Crystal	Symmetry	System	Method	Remark	Result
bare (0001)-oriented Co	-	band of the C-H stretch of CH bonded to two C and Co (2 modes per cell) at the reacting site after the step aniline → NHPh* + H* (aniline dissociates at a bond to H), cell covering 0.8 square nanometres	r²SCAN+rVV10	such values missed their lab check in r2SCAN+rVV10; the product may have lower forms	intensity-weighted centroid of the harmonic frequencies 3159 cm⁻¹; anharmonic wavenumber ν̃_anh (Morse approximation) 3028 cm⁻¹; harmonic frequency with H replaced by D 2332 cm⁻¹
wurtzite gallium nitride	-	complex of substitutional As on the N site and substitutional Zn on the Ga site, charge 0, spin 1/2, about Cs symmetry, nucleus: Ga with 4 N at 1.93 to 1.97 Å, 3.24 Å from the atom with the most spin	DD-PBE0 on HSE06 geometries	-	e²qQ/h for ⁶⁹Ga -8.22 MHz; Voronoi spin population of the atom -0.001 electrons
bare RuAl(110)	-	ordered monolayer of the thiol C11H24S (R-SH → RS* + ½ H2, R = undecyl), 3.19 molecules per nm², 2 per cell	rev-vdW-DF2	this kind of calculation missed its lab check; r2SCAN+rVV10's magnetism here may be an artefact; such tilts were far too large	average tail tilt angle from the surface normal 54 degrees
amorphous HfO2 surface at a coverage of 6.7 OH per nm²	-	surface O atom (bonded to 2 Hf, and to Hf of the adsorbate; 2.2 Å below the adsorbate-free surface's top heavy atom) beside the adsorbed product of the step O-H* + O-Hf(NMe2)3* → (O)2Hf(NMe2)2* + HNMe2 (earlier: Hf(NMe2)4 binds at O-H and loses NMe2 as HNMe2), adsorbed at a surface density of 0.84 × 10¹⁴ per cm²	r²SCAN ΔSCF on r²SCAN+rVV10 geometries	its lab check passed, but had no case like this; one small patch, and a learned potential made the glass; the product may have lower forms	O 1s binding energy (referenced to the vacuum level of the adsorbate-free surface, calibrated to one measured line) 534.23 eV; XPS chemical shift of O 1s from the substrate component -0.12 eV; O 1s core-level shift excluding final-state screening, relative to the same line of the substrate -0.25 eV; O 1s final-state shift vs. the substrate line 0.13 eV
cyclo[C(O)CH2CH2CHCHCH2CH2CH]_ad + O_ad → cyclo[C(O)CH2CH2CCHCH2CH2CH]_ad + OH_ad on the (111) surface of Pt	-	-	r²SCAN+rVV10//rev-vdW-DF2	the same calculation in rev-vdW-DF2 missed its lab check	activation barrier with respect to the separately adsorbed reactants 1.26 eV
low quartz (silica)	-	complex of substitutional Ga on the Si site and substitutional P on the Si site, charge-state-specific ground-state geometry	HSE06 hybrid DFT	not checked against measurements	defect relaxation volume for q = 0 0.1 Å3; strain derivative of the formation energy in charge state 0 under tensile biaxial strain in the (001) plane -3 meV/%; strain derivative of the defect formation energy for uniaxial stress along [100] (tensile strain positive), charge state 0, minimum over defect orientations -24 meV/%; strain sensitivity of the defect formation energy under [100] uniaxial tensile stress, signed maximum over orientations (q = 0) 27 meV/%
beta-Ga2O3	C2/m	Re on Ga's site, on the Ga site with 4 O neighbours at a mean 1.84 Å, net spin 0 μB at charge +4 and 1 μB at charge +3, in a metastable form at charge +3	r2SCAN meta-GGA	such values missed their lab check	Franck–Condon shift d_FC in charge state +4, from the geometry of charge state +3 1.11 eV; Franck–Condon shift d_FC in charge state +3, from the geometry of charge state +4 1.55 eV
Zn2SnO4 (P4122) with Ti on 25% of the Sn sites (3.1×10²¹ cm⁻³)	-	periodic array of neutral dopants, at the undoped r2SCAN lattice, no spin-orbit coupling	TASK on r²SCAN geometries	not checked against measurements	band centre of the lowest Ti d band within the conduction band, measured from the valence band maximum 3.91 eV; E_min(Ti d, CB) − E_VBM 3.66 eV; upper band edge of the lowest Ti d-like conduction-band state above the valence band maximum 4.16 eV; filling of the lowest Ti d level in the conduction band 0.0 %; PDOS weight on Ti of the lowest Ti-d conduction-band level 84 %
InGaZnO4 in the amorphous state	-	O atom (of a hydroxyl; neighbours Zn at 2.03 Å (which has 4 O), Zn at 2.07 Å (5 O), In at 2.35 Å (6 O); H at 0.970 Å; 0.97 Å from the defect) at interstitial H (charge +1; as a hydroxyl; nearest metals In at 2.5 Å, Zn at 2.5 Å, Zn at 2.5 Å, Ga at 2.8 Å and Zn at 3.1 Å)	LAK on r²SCAN geometries	such values missed their lab check; a learned potential made the glass	¹⁷O QCC (C_Q) -6.40 MHz; asymmetry parameter η of the electric field gradient tensor 0.30
amorphous InZnO_x (In/Zn = 5/1)	-	Zn atom (bonded to 4 O at 1.91 to 2.05 Å), non-defective cell, melt-quench realization 6	r²SCAN with semicore states	such values missed their lab check; a learned potential made the glass	⁶⁷Zn C_Q 25.4 MHz
reaction Ni(CH2CHCH2)(Cp)* → Ni(Cp)* + CH2CHCH2* on Ni-terminated δ-Ni2Si(100) (axes b < a < c) precovered with 7.6 H per nm²	-	1.05 nm² of surface per periodic cell	r²SCAN+rVV10//rev-vdW-DF2	the same calculation in rev-vdW-DF2 missed its lab check on clean surfaces' barriers; the layer rearranges into a higher form than its reference, and a lower one may exist; close to its periodic image, so may depend on the cell's size; a lower path may have been missed; only an estimate, as no saddle converged	apparent activation barrier, referenced to the gas-phase reactant -1.58 eV
diamond cubic Si	Fd-3m	Al on Si's site next to Se on Si's site, in its lowest form at each charge	DD-r²SCAN	-	lowest principal value of the force dipole tensor at defect charge q = 0 (positive when it dilates the crystal) 1.8 eV; middle principal value of the elastic dipole tensor P_ij at q = 0 (positive = expands the crystal) 7.2 eV; largest principal value of the elastic dipole tensor in charge state 0 (positive for lattice expansion) 7.2 eV
gas-phase ion-pair formation e⁻ + ReO2(NMe2) → ReO2⁻ + NMe2⁺ (rearranged) + e⁻	-	-	CCSD(T)//ωB97X-D3(BJ)	not checked against measurements; some of this molecule's thresholds have a large triples correction	0 K thermochemical limit for the reaction 7.81 eV
4H-silicon carbide	-	complex of substitutional Sc on the Si site and substitutional vanadium on the Si site, 4H polytype, charge +1, spin 1/2, on the quasi-cubic site of Si and the quasi-cubic site of Si, about C1 symmetry, nucleus: C with 3 Si at 1.86 to 1.88 Å and 1 Sc at 2.17 Å, with the most spin	HSE06 hybrid DFT	-	isotropic HFCC for ¹³C 58.0 MHz; axial component b of the carbon-13 hyperfine tensor (A∥ = a + 2b) 53.2 MHz; Voronoi spin population of the atom 0.563 electrons; l = 0 projected spin population in the atom's PAW sphere 0.018 electrons; spin-up minus spin-down p occupation in the atom's PAW sphere 0.301 electrons
iridium monosilicide	Pnma, #62	isolated 1.88 nm thick (001) slab, atomic layers: 24, termination: Si on Ir (both faces), unrelaxed first interlayer spacing: 0.89 Å, temperature: 300 K, current direction: [100]	RPBE on rescaled r²SCAN geometries	not checked against measurements	ballistic Landauer conductance per unit width at μ − E_F = -0.2 eV 4.21 G₀/nm; ballistic Landauer conductance per unit width at μ − E_F = -0.1 eV 4.57 G₀/nm; ballistic Landauer conductance per unit width at μ − E_F = +0.1 eV 3.30 G₀/nm; ballistic Landauer conductance per unit width at μ − E_F = +0.2 eV 3.37 G₀/nm
an N vacancy with added 2 H near the interface of Al2O3 on Al0.25Ga0.75N(0001)	-	1.5 Å into the Al0.25Ga0.75N from interface 1, the Ga face, (0001), of Al0.25Ga0.75N against Al2O3	r2SCAN meta-GGA	one site in one model; its depth differs with its charge; this method missed its lab check	gallium-hydrogen bond length, charge state +3 1.806 angstrom; harmonic Ga–H stretching wavenumber in charge state +3 1047 cm⁻¹; harmonic Ga–D stretching frequency, charge state +3 746 cm⁻¹; ν_anh(Ga-D), charge +3 729 cm⁻¹
amorphous In-Ga-Zn oxide (In:Ga:Zn = 5:1:6)	-	Zn atom (bonded to 5 O; 3.63 Å from the defect) at an O vacancy holding one H (charge -1; as H on metal; the missing O was bonded to 1 In, 1 Ga and 2 Zn; nearest metals Ga at 1.5 Å, Zn at 1.9 Å, In at 2.0 Å, Zn at 2.7 Å and Zn at 2.8 Å)	HSE06 on r²SCAN geometries	such values missed their lab check; a learned potential made the glass; it may ionize in a larger cell; metals trap two of the electrons, and in HSE06 such forms are almost never as stable as charge +1; the sign means little, as η is near 1	⁶⁷Zn C_Q 8.4 MHz
Pca2₁ ZrO2 with Sc on 12.5% and Mo on 6.25% of the cation sites	-	stress-free, one Zr26Sc4Mo2O64 SQS, monodomain, 1 = long axis, 3 = polarization direction with fluorite as the nonpolar reference	HSE06 hybrid DFT	not checked against measurements	C11 235 GPa; C22 347 GPa; C33 351 GPa; C23 104 GPa; C13 50 GPa; C12 86 GPa
reaction Si2H6* + Cl* → SiH3SiH2* + HCl* on Ru/Si-terminated CsCl-type RuSi(110) precovered with 7.2 Cl per nm²	-	0.97 nm² of surface per periodic cell	RPBE//rev-vdW-DF2	an adsorbed state may be short-lived; the surface itself rearranges; an adsorbate has partly split; the barrier may be far too high, as the path may not begin at the reactant's lowest pose; the layer rearranges into a higher form than its reference, and a lower one may exist	reverse reaction barrier with respect to separately adsorbed products 0.91 eV
monoclinic ZrO2	P21/c	N on O's site next to Ti on Zr's site, charge +2, at a 3-fold site of O, C1 symmetry	HSE06 at r²SCAN's lattice	-	N–O bond length at the defect 1.354 angstrom
wet-etch step in which aqueous HF2⁻ breaks the Ga-O bond of the Ga2O3 cluster model Ga(OH)2(H2O)-OGa(OH)2(H2O)	-	3 extra explicit H2O, [etchant] = 1 M, incoming ligand coordinates to the metal first	PBE0-D3(BJ)/SMD//B3LYP-D4	this method missed its lab check; the change with temperature is unreliable; the metal has fewer neighbors than in many solids, so may react far more easily than its film; the metal may hold too few waters; ωB97M-V's barriers on metals are below measured ones; forms with a further bridge, which can be much lower, were left out	log10 of the pseudo-first-order Eyring rate constant per bond in s⁻¹ at 80 °C and 1 mol/L etchant 9.1
2-atom Fe nanocluster on the adsorbate-free NiSi(010) surface (Pnma, b the shortest lattice vector)	-	lowest-energy configuration found, surface reaction allowed	RPBE	the same calculation in r2SCAN+rVV10 missed its lab check; may include a change of the surface itself; it reacts with the surface, and a lower structure may well be missing; the thin slab distorts; the surface is metastable, as it has a lower form	energy gain per atom on clustering of isolated adatoms (positive if clustering is favourable) 0.07 eV; formation energy per atom with respect to bulk metal -0.03 eV; binding energy per atom relative to free atoms (positive = bound) 4.30 eV
elementary step SiH2I2* → SiHI2* + H* on the Si termination of NbSi2(10-12) at 16.3 nm⁻² F precoverage	-	1.53 nm² of surface per periodic cell	rev-vdW-DF2	this method missed its lab check on clean surfaces' barriers; the layer has a lower arrangement that the search missed; the surface itself rearranges; the layer rearranges into a higher form than its reference, and a lower one may exist; may include a further rebuilding of the surface; only an estimate, as no saddle converged	apparent activation barrier, referenced to the gas-phase reactant 1.73 eV
B1 magnesium oxide	-	complex of substitutional Ga on the Mg site and substitutional Na on the Mg site, charge-state-specific ground-state geometry	HSE06 hybrid DFT	the pair may not be bound; not checked against measurements	lowest principal value of the force dipole tensor at defect charge q = -2, Fermi level at the top of the valence band (positive when it dilates the crystal) 20.9 eV; P_2 (principal elastic dipole components ordered P_1 ≤ P_2 ≤ P_3, positive = expansive), q = -2, E_F = E_VBM 22.6 eV; P_1 in the -2 charge state for E_F = E_v (elastic dipole principal values ordered P_1 ≥ P_2 ≥ P_3, positive for dilatation of the crystal) 24.3 eV